First-principles data

r2SCAN+U predicts that perovskite MnVO3 (Pnma) has an enthalpy of formation of -2.29 eV/atom.